Computed values

With HSE, we obtain for Ba₅AlRu₂O₁₁ (Pnma) a calculated least direct gap of 1.98 eV.

With r2SCAN+rVV10, we obtain for Na₂UPuTe₄ (P2/m) a calculated band gap with spin-orbit coupling of 0.00 eV.

Calculations on Fr3Sn2Br7 (I4/mmm) with r2SCAN+rVV10 yield a nearest neighbours (Sn–Br) of 2.89 Å and a nearest neighbours (Fr–Br) of 3.63 Å.

With r2SCAN+rVV10, we obtain for RbTbSe₂ (R3̄m) (remark: 4f levels left out) a gap slope with pressure of -54.8 meV/GPa, a calculated gap slope with log volume of 2.29 eV, a calculated least direct gap slope with log volume of 2.29 eV and a hydrostatic bulk modulus of 41.7 GPa.

With r2SCAN+U+rVV10, we obtain for Tl₂WCl₆ (I4/mmm) a mean spins with what they induce (W) of 2 μB.

With r²SCAN, we obtain for Ni₂CoSi (P2₁/m) an energy of formation of -0.29 eV per atom.

Calculations on Fr₂Mg₂S₃ (C2/m) with HSE yield a calculated least direct gap of 3.15 eV, a calculated band gap with spin-orbit coupling of 3.11 eV and a calculated least direct gap with spin-orbit coupling of 3.13 eV.

Calculations on BaMnSnS4 (Fdd2) with r2SCAN+rVV10 yield a mean Bader basin volume (Ba) of 26.8 Å³, a mean Bader basin volume (Mn) of 14.3 Å³, a mean Bader basin volume (Sn) of 18.1 Å³ and a mean Bader basin volume (S) of 31.9 Å³.

Calculations on Tl2AgLuCl6 (P-1) with r2SCAN+rVV10 yield a calculated least direct gap of 3.73 eV and a calculated band gap with spin-orbit coupling of 3.19 eV.

With r2SCAN+U shifted to the HSE06 gap, we obtain for MgNiSiO₄ olivine a refractive index at long wavelengths of 1.73, an electronic permittivity of 2.99, a refractive index at 589 nm of 1.75, a birefringence at long wavelengths of 0.007, a birefringence at 589 nm of 0.006 and a Abbe number of 56.

Calculations on PtAuZn₆ (C2/m) with r²SCAN yield a states at Fermi level with spin-orbit coupling of 0.24 per eV per atom.

With r2SCAN+rVV10, we obtain for Rb2Hg2SnBr8 (C2/m) an energy of formation of -1.04 eV per atom.